NdNi4Ag (space group F-43m) was studied in PBEsol, where its K$_{0}$ equals 149 GPa.

YIrH$_{6}$ (space group R$\bar{3}$m) was studied in PET-OMat-S (machine-learned potential), where its C44 equals 23.34 GPa, its polycrystalline Poisson's ratio ν (Hill average) equals 0.288, its polycrystalline longitudinal elastic wave velocity v$_{l}$ equals 4.164 km s⁻¹, its polycrystalline transverse sound velocity equals 2.272 km s⁻¹ and its Θ$_{D}$ (elastic) equals 370.6 K.

Within PBEsol, Pb$_{3}$HgSn$_{2}$Te$_{6}$ (space group Amm2) is found to have a mean atomic volume of 31.6 Å3/atom.

BaPd$_{3}$Au$_{2}$ (space group P6/mmm) was studied in LDA, where its E$_{f}$ equals -0.45 eV atom⁻¹.

YScCu2 (space group Fm-3m) was studied in HSE06, where its K$_{0}$ equals 76 GPa.

Within PBEsol, La2GaSi2 (space group P4/mbm) (on the lattice of Y2GaSi2) is found to have a phonon resistivity ρ$_{ph}$ perpendicular to c at T = 300 K of 66.53 μΩ cm, a phonon-limited resistivity along the c axis at 300 K of 33.59 μΩ cm, a λ$_{e}$-ph of 0.530 and an electronic mean free path at T = 300 K of 4.997 nm.

V4CrFe (space group P4/mmm) (+1% biaxial strain in the (001) plane) was studied in HSE06, where its calculated VBM–CBM gap equals 0.00 eV.

HfNbN (space group Pmn21) was studied in r2SCAN, where its electronic density of states near the Fermi level (within about 0.2 eV) equals 0.264 states/eV per atom, its ħω_p (directional average) equals 2.420 eV and its direction-averaged ρλ equals 38.02 10⁻¹⁶ Ω m².

Lu$_{2}$O$_{2}$Te (space group P$\bar{3}$m1) was studied in AM05, where its harmonic mean of the directional hole effective masses equals 0.341 m0.

In2PSb (space group Pmn21) was studied in PBEsol, where its mean atomic volume equals 29.6 Å3/atom.

BaCaAu$_{2}$Bi$_{2}$ (space group C2/m) was studied in PET-OMat-S (machine-learned potential), where its mean atomic volume equals 30.2 Å3/atom.

LaCo$_{3}$B$_{2}$ (space group P6/mmm) was studied in MACE-MPA-0 (machine-learned potential), where its highest Gamma-point phonon wavenumber of the calculated cell equals 648.4 cm⁻¹.

Within LAK, TiAgZn (space group P$\bar{6}$m2) (on the lattice of HfAgZn) is found to have an electronic density of states near the Fermi level (within about 0.2 eV) of 1.021 states/eV per atom and an average band velocity magnitude at E$_{F}$ of 2.832 10⁵ m/s.

In$_{3}$V$_{2}$NiSe$_{6}$ (space group P$\bar{6}$2m) was studied in r2SCAN+SOC, where its electronic density of states near the Fermi level (within about 0.4 eV) equals 0.476 states/eV per atom, its highest spin moment of any atom equals 1.389 μB and its largest absolute orbital contribution to an atom's magnetic moment equals 0.017 μB.

Within PBEsol, Y$_{2}$Ir$_{3}$Ga (space group R$\bar{3}$m) is found to have a C33 of 286.6 GPa, a C44 of 45.41 GPa, a ħω_p (directional average) of 3.891 eV, an in-plane Drude plasma frequency of 3.240 eV, a free-carrier plasma energy in the c direction of 4.943 eV and a direction-averaged ρλ of 15.06 10⁻¹⁶ Ω m².

Within SG4, SrAuH$_{3}$ (space group R3m) (remark: without LO-TO splitting) is found to have a top zone-centre optical mode of 1659 cm⁻¹.